DFT results

According to DFT (r2SCAN), Li2CaSiO4 (I-42m) (temperature: 300) has a phonon thermal conductivity κ$_{ph}$ in the direction where it is highest, from the Boltzmann equation with r2SCAN at 300 K of 8.94 W/m·K, a directionally averaged lattice thermal conductivity κ$_{l}$ at 300 K for a monoisotopic composition (Peierls–Boltzmann equation, r2SCAN) of 8.05 W/m·K, a four-phonon scattering fraction for heat-carrying modes at 300 K from the Boltzmann transport equation with r2SCAN of 12 % and a thermal-conductivity-weighted median phonon mean free path at 300 K from r2SCAN BTE calculations of 21.2 nm.

According to DFT (r2SCAN), layered LiRhO2 (R-3m) (temperature: 300) has a phonon thermal conductivity κ$_{ph}$ in the direction where it is highest, from the Boltzmann equation with r2SCAN at 300 K of 8.80 W/m·K, a directionally averaged lattice thermal conductivity κ$_{l}$ at 300 K for a monoisotopic composition (Peierls–Boltzmann equation, r2SCAN) of 6.87 W/m·K, a four-phonon scattering fraction for heat-carrying modes at 300 K from the Boltzmann transport equation with r2SCAN of 31 % and a thermal-conductivity-weighted median phonon mean free path at 300 K from r2SCAN BTE calculations of 8.2 nm.

At the DFT (r2SCAN) level, Cd$_{3}$UO$_{6}$ (#14) (temperature: 300) shows a phonon thermal conductivity κ$_{ph}$ in the direction where it is highest, from the Boltzmann equation with r2SCAN at 300 K of 1.76 W/m·K, a lowest directional κ$_{L}$ at 300 K (r2SCAN, phonon BTE) of 1.34 W/m·K, a ratio of maximum to minimum directional lattice thermal conductivity at 300 K from the Boltzmann transport equation with the r2SCAN functional of 1.32, a directionally averaged lattice thermal conductivity κ$_{l}$ at 300 K for a monoisotopic composition (Peierls–Boltzmann equation, r2SCAN) of 1.59 W/m·K, a mean phonon Γ/ω (r2SCAN, 300 K) of 6.3 % and an off-diagonal share of κ$_{lat}$ at 300 K with the r2SCAN meta-GGA of 36 %.

At the DFT (r2SCAN) level, LiGaF$_{3}$ (#162) (temperature: 300) shows a phonon thermal conductivity κ$_{ph}$ in the direction where it is highest, from the Boltzmann equation with r2SCAN at 300 K of 4.06 W/m·K, a lowest directional κ$_{L}$ at 300 K (r2SCAN, phonon BTE) of 3.99 W/m·K, a ratio of maximum to minimum directional lattice thermal conductivity at 300 K from the Boltzmann transport equation with the r2SCAN functional of 1.02, a directionally averaged lattice thermal conductivity κ$_{l}$ at 300 K for a monoisotopic composition (Peierls–Boltzmann equation, r2SCAN) of 4.02 W/m·K, a mean ratio of phonon line width to phonon frequency at 300 K (DFT-BTE, r2SCAN) of 5.1 % and a fractional contribution of intermode tunnelling to κ$_{ph}$ at T = 300 K from the phonon Boltzmann equation in r2SCAN of 7 %.

At the DFT (r2SCAN) level, NaInS2 (R-3m) shows a phonon thermal conductivity κ$_{ph}$ in the direction where it is highest, from the Boltzmann equation with r2SCAN at 300 K of 3.36 W/m·K, a thermal-conductivity-weighted median phonon mean free path at 300 K from r2SCAN BTE calculations of 11.9 nm, a directionally averaged lattice thermal conductivity κ$_{l}$ at 300 K for a monoisotopic composition (Peierls–Boltzmann equation, r2SCAN) of 2.87 W/m·K and a four-phonon scattering fraction for heat-carrying modes at 300 K from the Boltzmann transport equation with r2SCAN of 10 %.

At the DFT (r2SCAN) level, lithium uranate (#12) (temperature: 300) shows a phonon thermal conductivity κ$_{ph}$ in the direction where it is highest, from the Boltzmann equation with r2SCAN at 300 K of 19.27 W/m·K, a lattice thermal conductivity along the least conductive direction at 300 K (r2SCAN) of 3.72 W/m·K, a r2SCAN anisotropy ratio (max/min) of the lattice thermal conductivity κ$_{L}$ at 300 K of 5.2, a directionally averaged lattice thermal conductivity κ$_{l}$ at 300 K for a monoisotopic composition (Peierls–Boltzmann equation, r2SCAN) of 9.72 W/m·K, a mean phonon Γ/ω (r2SCAN, 300 K) of 2.0 % and a four-phonon scattering fraction for heat-carrying modes at 300 K from the Boltzmann transport equation with r2SCAN of 5 %.

According to DFT (r2SCAN), Zn$_{3}$WN$_{4}$ (#121) (temperature: 300) has a phonon thermal conductivity κ$_{ph}$ in the direction where it is highest, from the Boltzmann equation with r2SCAN at 300 K of 43.14 W/m·K, a directionally averaged lattice thermal conductivity κ$_{l}$ at 300 K for a monoisotopic composition (Peierls–Boltzmann equation, r2SCAN) of 47.82 W/m·K, a four-phonon scattering fraction for heat-carrying modes at 300 K from the Boltzmann transport equation with r2SCAN of 9 % and a thermal-conductivity-weighted median phonon mean free path at 300 K from r2SCAN BTE calculations of 173.6 nm.

According to DFT (r2SCAN), perovskite ErRhO$_{3}$ (temperature: 300) has a phonon thermal conductivity κ$_{ph}$ in the direction where it is highest, from the Boltzmann equation with r2SCAN at 300 K of 3.39 W/m·K, a directionally averaged lattice thermal conductivity κ$_{l}$ at 300 K for a monoisotopic composition (Peierls–Boltzmann equation, r2SCAN) of 3.11 W/m·K, a four-phonon scattering fraction for heat-carrying modes at 300 K from the Boltzmann transport equation with r2SCAN of 28 % and a thermal-conductivity-weighted median phonon mean free path at 300 K from r2SCAN BTE calculations of 5.5 nm.

At the DFT (r2SCAN) level, dicalcium germanide (#225) (temperature: 300) shows a phonon thermal conductivity κ$_{ph}$ in the direction where it is highest, from the Boltzmann equation with r2SCAN at 300 K of 6.52 W/m·K, a directionally averaged lattice thermal conductivity κ$_{l}$ at 300 K for a monoisotopic composition (Peierls–Boltzmann equation, r2SCAN) of 6.77 W/m·K, a four-phonon scattering fraction for heat-carrying modes at 300 K from the Boltzmann transport equation with r2SCAN of 9 % and a thermal-conductivity-weighted median phonon mean free path at 300 K from r2SCAN BTE calculations of 14.6 nm.

At the DFT (r2SCAN) level, K$_{2}$PtSe$_{2}$ (#71) (temperature: 300) shows a phonon thermal conductivity κ$_{ph}$ in the direction where it is highest, from the Boltzmann equation with r2SCAN at 300 K of 5.61 W/m·K, a lattice thermal conductivity along the least conductive direction at 300 K (r2SCAN) of 1.33 W/m·K, a r2SCAN anisotropy ratio (max/min) of the lattice thermal conductivity κ$_{L}$ at 300 K of 4.2, a directionally averaged lattice thermal conductivity κ$_{l}$ at 300 K for a monoisotopic composition (Peierls–Boltzmann equation, r2SCAN) of 2.82 W/m·K, a mean phonon Γ/ω (r2SCAN, 300 K) of 2.5 % and a fractional contribution of intermode tunnelling to κ$_{ph}$ at T = 300 K from the phonon Boltzmann equation in r2SCAN of 3 %.

At the DFT (r2SCAN) level, Na$_{2}$Sn$_{2}$O$_{5}$ (#63) (temperature: 300) shows a phonon thermal conductivity κ$_{ph}$ in the direction where it is highest, from the Boltzmann equation with r2SCAN at 300 K of 12.26 W/m·K, a directionally averaged lattice thermal conductivity κ$_{l}$ at 300 K for a monoisotopic composition (Peierls–Boltzmann equation, r2SCAN) of 6.28 W/m·K, a four-phonon scattering fraction for heat-carrying modes at 300 K from the Boltzmann transport equation with r2SCAN of 10 % and a thermal-conductivity-weighted median phonon mean free path at 300 K from r2SCAN BTE calculations of 15.4 nm.

According to DFT (r2SCAN), Sr2BiSbO6 (P21/c) (temperature: 300) has a phonon thermal conductivity κ$_{ph}$ in the direction where it is highest, from the Boltzmann equation with r2SCAN at 300 K of 1.94 W/m·K, a directionally averaged lattice thermal conductivity κ$_{l}$ at 300 K for a monoisotopic composition (Peierls–Boltzmann equation, r2SCAN) of 1.86 W/m·K, a mean phonon Γ/ω (r2SCAN, 300 K) of 5.0 %, an off-diagonal share of κ$_{lat}$ at 300 K with the r2SCAN meta-GGA of 28 %, a four-phonon scattering fraction for heat-carrying modes at 300 K from the Boltzmann transport equation with r2SCAN of 14 % and a thermal-conductivity-weighted median phonon mean free path at 300 K from r2SCAN BTE calculations of 3.8 nm.

According to DFT (r2SCAN), CuZn2GaS4 (I-4) (temperature: 300) has a phonon thermal conductivity κ$_{ph}$ in the direction where it is highest, from the Boltzmann equation with r2SCAN at 300 K of 16.28 W/m·K, a lowest directional κ$_{L}$ at 300 K (r2SCAN, phonon BTE) of 16.20 W/m·K, a ratio of maximum to minimum directional lattice thermal conductivity at 300 K from the Boltzmann transport equation with the r2SCAN functional of 1.01, a directionally averaged lattice thermal conductivity κ$_{l}$ at 300 K for a monoisotopic composition (Peierls–Boltzmann equation, r2SCAN) of 16.51 W/m·K, a mean ratio of phonon line width to phonon frequency at 300 K (DFT-BTE, r2SCAN) of 2.1 % and a fractional contribution of intermode tunnelling to κ$_{ph}$ at T = 300 K from the phonon Boltzmann equation in r2SCAN of 1 %.

According to r2SCAN+rVV10, KBr (Pm-3m) (temperature: 300) has a phonon thermal conductivity κ$_{ph}$ in the direction where it is highest, from the Boltzmann equation with r2SCAN at 300 K of 1.48 W/m·K, a lowest directional κ$_{L}$ at 300 K (r2SCAN, phonon BTE) of 1.48 W/m·K, a ratio of maximum to minimum directional lattice thermal conductivity at 300 K from the Boltzmann transport equation with the r2SCAN functional of 1.00, a directionally averaged lattice thermal conductivity κ$_{l}$ at 300 K for a monoisotopic composition (Peierls–Boltzmann equation, r2SCAN) of 1.49 W/m·K, a mean ratio of phonon line width to phonon frequency at 300 K (DFT-BTE, r2SCAN) of 7.3 % and a thermal-conductivity-weighted median phonon mean free path at 300 K from r2SCAN BTE calculations of 6.0 nm.

At the DFT (r2SCAN) level, CaCo$_{2}$PdO$_{6}$ (#12) (temperature: 300) shows a phonon thermal conductivity κ$_{ph}$ in the direction where it is highest, from the Boltzmann equation with r2SCAN at 300 K of 34.04 W/m·K, a lattice thermal conductivity along the least conductive direction at 300 K (r2SCAN) of 6.12 W/m·K, a r2SCAN anisotropy ratio (max/min) of the lattice thermal conductivity κ$_{L}$ at 300 K of 5.6, a directionally averaged lattice thermal conductivity κ$_{l}$ at 300 K for a monoisotopic composition (Peierls–Boltzmann equation, r2SCAN) of 23.21 W/m·K, a mean phonon Γ/ω (r2SCAN, 300 K) of 0.6 % and a four-phonon scattering fraction for heat-carrying modes at 300 K from the Boltzmann transport equation with r2SCAN of 5 %.

According to DFT (r2SCAN), YAuO$_{2}$ (#166) (temperature: 300, grain: 20) has a phonon thermal conductivity κ$_{ph}$ in the direction where it is highest, from the Boltzmann equation with r2SCAN at 300 K of 5.66 W/m·K, a directionally averaged lattice thermal conductivity κ$_{l}$ at 300 K for a monoisotopic composition (Peierls–Boltzmann equation, r2SCAN) of 5.12 W/m·K, a four-phonon scattering fraction for heat-carrying modes at 300 K from the Boltzmann transport equation with r2SCAN of 23 % and a thermal-conductivity-weighted median phonon mean free path at 300 K from r2SCAN BTE calculations of 8.2 nm.

According to DFT (r2SCAN), BaSm$_{2}$O$_{4}$ (#62) (temperature: 300) has a phonon thermal conductivity κ$_{ph}$ in the direction where it is highest, from the Boltzmann equation with r2SCAN at 300 K of 6.18 W/m·K, a directionally averaged lattice thermal conductivity κ$_{l}$ at 300 K for a monoisotopic composition (Peierls–Boltzmann equation, r2SCAN) of 3.95 W/m·K, a four-phonon scattering fraction for heat-carrying modes at 300 K from the Boltzmann transport equation with r2SCAN of 7 %, a thermal-conductivity-weighted median phonon mean free path at 300 K from r2SCAN BTE calculations of 25.2 nm, a r2SCAN phonon thermal conductivity in the a direction at 300 K from Boltzmann transport theory of 3.03 W/m·K and a κ$_{L}$ along b at 300 K (r2SCAN, phonon BTE) of 6.18 W/m·K.

According to DFT (r2SCAN), MgRh$_{2}$O$_{4}$ (#10) (temperature: 300, grain: 20) has a phonon thermal conductivity κ$_{ph}$ in the direction where it is highest, from the Boltzmann equation with r2SCAN at 300 K of 26.88 W/m·K, a directionally averaged lattice thermal conductivity κ$_{l}$ at 300 K for a monoisotopic composition (Peierls–Boltzmann equation, r2SCAN) of 18.89 W/m·K, a four-phonon scattering fraction for heat-carrying modes at 300 K from the Boltzmann transport equation with r2SCAN of 7 % and a thermal-conductivity-weighted median phonon mean free path at 300 K from r2SCAN BTE calculations of 30.2 nm.

At the DFT (r2SCAN) level, Cs2NaPO4 (P21/m) (temperature: 300) shows a phonon thermal conductivity κ$_{ph}$ in the direction where it is highest, from the Boltzmann equation with r2SCAN at 300 K of 1.10 W/m·K, a lowest directional κ$_{L}$ at 300 K (r2SCAN, phonon BTE) of 0.87 W/m·K, a ratio of maximum to minimum directional lattice thermal conductivity at 300 K from the Boltzmann transport equation with the r2SCAN functional of 1.28, a directionally averaged lattice thermal conductivity κ$_{l}$ at 300 K for a monoisotopic composition (Peierls–Boltzmann equation, r2SCAN) of 1.01 W/m·K, a mean ratio of phonon line width to phonon frequency at 300 K (DFT-BTE, r2SCAN) of 5.0 % and a fractional contribution of intermode tunnelling to κ$_{ph}$ at T = 300 K from the phonon Boltzmann equation in r2SCAN of 18 %.

According to DFT (r2SCAN), Sc$_{2}$GaO$_{3}$(BO$_{3}$) (#12) (temperature: 300) has a phonon thermal conductivity κ$_{ph}$ in the direction where it is highest, from the Boltzmann equation with r2SCAN at 300 K of 12.58 W/m·K, a lowest directional κ$_{L}$ at 300 K (r2SCAN, phonon BTE) of 4.74 W/m·K, a ratio of maximum to minimum directional lattice thermal conductivity at 300 K from the Boltzmann transport equation with the r2SCAN functional of 2.65, a directionally averaged lattice thermal conductivity κ$_{l}$ at 300 K for a monoisotopic composition (Peierls–Boltzmann equation, r2SCAN) of 8.23 W/m·K, a mean ratio of phonon line width to phonon frequency at 300 K (DFT-BTE, r2SCAN) of 1.8 % and a fractional contribution of intermode tunnelling to κ$_{ph}$ at T = 300 K from the phonon Boltzmann equation in r2SCAN of 6 %.

According to r2SCAN+rVV10, Ba3HfSiSe7 (P63) (temperature: 300) has a phonon thermal conductivity κ$_{ph}$ in the direction where it is highest, from the Boltzmann equation with r2SCAN at 300 K of 1.48 W/m·K, a directionally averaged lattice thermal conductivity κ$_{l}$ at 300 K for a monoisotopic composition (Peierls–Boltzmann equation, r2SCAN) of 0.91 W/m·K, a four-phonon scattering fraction for heat-carrying modes at 300 K from the Boltzmann transport equation with r2SCAN of 11 %, a thermal-conductivity-weighted median phonon mean free path at 300 K from r2SCAN BTE calculations of 16.2 nm, a r2SCAN phonon thermal conductivity in the a direction at 300 K from Boltzmann transport theory of 0.59 W/m·K and a κ$_{L}$ along b at 300 K (r2SCAN, phonon BTE) of 0.59 W/m·K.

At the DFT (r2SCAN) level, Li2ZnF4 (C2/m) shows a phonon thermal conductivity κ$_{ph}$ in the direction where it is highest, from the Boltzmann equation with r2SCAN at 300 K of 4.09 W/m·K, a thermal-conductivity-weighted median phonon mean free path at 300 K from r2SCAN BTE calculations of 8.0 nm, a directionally averaged lattice thermal conductivity κ$_{l}$ at 300 K for a monoisotopic composition (Peierls–Boltzmann equation, r2SCAN) of 3.37 W/m·K and a four-phonon scattering fraction for heat-carrying modes at 300 K from the Boltzmann transport equation with r2SCAN of 31 %.

According to DFT (r2SCAN), Zn2Pt3O8 (C2/m) (temperature: 300) has a phonon thermal conductivity κ$_{ph}$ in the direction where it is highest, from the Boltzmann equation with r2SCAN at 300 K of 47.68 W/m·K, a lattice thermal conductivity along the least conductive direction at 300 K (r2SCAN) of 7.77 W/m·K, a r2SCAN anisotropy ratio (max/min) of the lattice thermal conductivity κ$_{L}$ at 300 K of 6.1, a directionally averaged lattice thermal conductivity κ$_{l}$ at 300 K for a monoisotopic composition (Peierls–Boltzmann equation, r2SCAN) of 32.94 W/m·K, a mean phonon Γ/ω (r2SCAN, 300 K) of 0.8 % and a four-phonon scattering fraction for heat-carrying modes at 300 K from the Boltzmann transport equation with r2SCAN of 6 %.

According to DFT (r2SCAN), LiUNbO$_{6}$ (#14) has a phonon thermal conductivity κ$_{ph}$ in the direction where it is highest, from the Boltzmann equation with r2SCAN at 300 K of 4.10 W/m·K, a thermal-conductivity-weighted median phonon mean free path at 300 K from r2SCAN BTE calculations of 24.4 nm, a directionally averaged lattice thermal conductivity κ$_{l}$ at 300 K for a monoisotopic composition (Peierls–Boltzmann equation, r2SCAN) of 3.32 W/m·K and a four-phonon scattering fraction for heat-carrying modes at 300 K from the Boltzmann transport equation with r2SCAN of 9 %.

At the DFT (r2SCAN) level, Zn$_{2}$VN$_{3}$ (#36) (temperature: 300, grain: 20) shows a phonon thermal conductivity κ$_{ph}$ in the direction where it is highest, from the Boltzmann equation with r2SCAN at 300 K of 26.96 W/m·K, a directionally averaged lattice thermal conductivity κ$_{l}$ at 300 K for a monoisotopic composition (Peierls–Boltzmann equation, r2SCAN) of 26.80 W/m·K, a four-phonon scattering fraction for heat-carrying modes at 300 K from the Boltzmann transport equation with r2SCAN of 6 % and a thermal-conductivity-weighted median phonon mean free path at 300 K from r2SCAN BTE calculations of 255.9 nm.

According to DFT (r2SCAN), Na$_{4}$MgCr$_{3}$O$_{12}$ (#206) has a phonon thermal conductivity κ$_{ph}$ in the direction where it is highest, from the Boltzmann equation with r2SCAN at 300 K of 1.12 W/m·K, a thermal-conductivity-weighted median phonon mean free path at 300 K from r2SCAN BTE calculations of 4.7 nm, a directionally averaged lattice thermal conductivity κ$_{l}$ at 300 K for a monoisotopic composition (Peierls–Boltzmann equation, r2SCAN) of 1.14 W/m·K and a four-phonon scattering fraction for heat-carrying modes at 300 K from the Boltzmann transport equation with r2SCAN of 17 %.

According to r2SCAN+rVV10, TlBaI$_{3}$ (#62) (temperature: 300) has a phonon thermal conductivity κ$_{ph}$ in the direction where it is highest, from the Boltzmann equation with r2SCAN at 300 K of 0.42 W/m·K, a lowest directional κ$_{L}$ at 300 K (r2SCAN, phonon BTE) of 0.28 W/m·K, a ratio of maximum to minimum directional lattice thermal conductivity at 300 K from the Boltzmann transport equation with the r2SCAN functional of 1.50, a directionally averaged lattice thermal conductivity κ$_{l}$ at 300 K for a monoisotopic composition (Peierls–Boltzmann equation, r2SCAN) of 0.33 W/m·K, a mean relative phonon linewidth at 300 K (dispersion-corrected r2SCAN) of 6.1 % and a coherence fraction κ$_{C}$/(κ$_{P}$ + κ$_{C}$) at 300 K in vdW-corrected r2SCAN of 36 %.

According to DFT (r2SCAN), ErInO3 (P63cm) has a phonon thermal conductivity κ$_{ph}$ in the direction where it is highest, from the Boltzmann equation with r2SCAN at 300 K of 11.58 W/m·K, a thermal-conductivity-weighted median phonon mean free path at 300 K from r2SCAN BTE calculations of 127.5 nm, a directionally averaged lattice thermal conductivity κ$_{l}$ at 300 K for a monoisotopic composition (Peierls–Boltzmann equation, r2SCAN) of 10.63 W/m·K and a four-phonon scattering fraction for heat-carrying modes at 300 K from the Boltzmann transport equation with r2SCAN of 4 %.

At the DFT (r2SCAN) level, orthorhombic bismuth tantalate (temperature: 300) shows a phonon thermal conductivity κ$_{ph}$ in the direction where it is highest, from the Boltzmann equation with r2SCAN at 300 K of 3.95 W/m·K, a directionally averaged lattice thermal conductivity κ$_{l}$ at 300 K for a monoisotopic composition (Peierls–Boltzmann equation, r2SCAN) of 3.30 W/m·K, a four-phonon scattering fraction for heat-carrying modes at 300 K from the Boltzmann transport equation with r2SCAN of 11 % and a thermal-conductivity-weighted median phonon mean free path at 300 K from r2SCAN BTE calculations of 7.6 nm.

According to DFT (r2SCAN), warwickite MgGaO(BO$_{3}$) (temperature: 300) has a phonon thermal conductivity κ$_{ph}$ in the direction where it is highest, from the Boltzmann equation with r2SCAN at 300 K of 10.73 W/m·K, a directionally averaged lattice thermal conductivity κ$_{l}$ at 300 K for a monoisotopic composition (Peierls–Boltzmann equation, r2SCAN) of 8.20 W/m·K, a four-phonon scattering fraction for heat-carrying modes at 300 K from the Boltzmann transport equation with r2SCAN of 5 % and a thermal-conductivity-weighted median phonon mean free path at 300 K from r2SCAN BTE calculations of 35.1 nm.

At the DFT (r2SCAN) level, NbRuAs (#216) (temperature: 300) shows a phonon thermal conductivity κ$_{ph}$ in the direction where it is highest, from the Boltzmann equation with r2SCAN at 300 K of 38.41 W/m·K, a lowest directional κ$_{L}$ at 300 K (r2SCAN, phonon BTE) of 38.41 W/m·K, a ratio of maximum to minimum directional lattice thermal conductivity at 300 K from the Boltzmann transport equation with the r2SCAN functional of 1.00, a directionally averaged lattice thermal conductivity κ$_{l}$ at 300 K for a monoisotopic composition (Peierls–Boltzmann equation, r2SCAN) of 40.51 W/m·K, a mean ratio of phonon line width to phonon frequency at 300 K (DFT-BTE, r2SCAN) of 0.2 % and a fractional contribution of intermode tunnelling to κ$_{ph}$ at T = 300 K from the phonon Boltzmann equation in r2SCAN of 0.0 %.

According to DFT (r2SCAN), Y$_{2}$ZnN$_{2}$S (#194) (temperature: 300) has a phonon thermal conductivity κ$_{ph}$ in the direction where it is highest, from the Boltzmann equation with r2SCAN at 300 K of 19.60 W/m·K, a directionally averaged lattice thermal conductivity κ$_{l}$ at 300 K for a monoisotopic composition (Peierls–Boltzmann equation, r2SCAN) of 17.78 W/m·K, a four-phonon scattering fraction for heat-carrying modes at 300 K from the Boltzmann transport equation with r2SCAN of 5 % and a thermal-conductivity-weighted median phonon mean free path at 300 K from r2SCAN BTE calculations of 65.3 nm.